{"formula": "adsorbed BF3 on clean MgO(100)", "case": "adsorbed as the whole molecule, 0.71 per square nanometre", "xc": "r2SCAN+rVV10", "Bader net charge on the adsorbed molecule or its fragments [e]": -0.14, "adsorbate-induced shift of the vacuum level [eV]": 0.71}
{"formula": "amorphous Al2O3/amorphous InGa3Zn2O8 heterostructure", "case": "O vacancy (charge 0; 5.2 Å into the amorphous Al2O3 from the interface; nearest its centre are Al at 1.6 Å, Al at 2.0 Å and Al at 2.1 Å) in a stack", "xc": "PBEsol on HSE06 geometries", "remark": "atoms' shifts narrowly missed their lab check; one small model of the interface", "O 1s ΔBE due to the defect (initial state, single atom, r = 3.1 Å from the defect centre) [eV]": -0.08, "O 1s ΔBE due to the defect (initial state, single atom, r = 3.2 Å from the defect centre) [eV]": -0.07, "Al 2p ΔBE due to the defect (initial state, single atom, r = 3.4 Å from the defect centre) [eV]": 0.08, "Al 2p ΔBE due to the defect (initial state, single atom, r = 3.7 Å from the defect centre) [eV]": -0.05, "O 1s ΔBE due to the defect (initial state, single atom, r = 3.8 Å from the defect centre) [eV]": 0.03}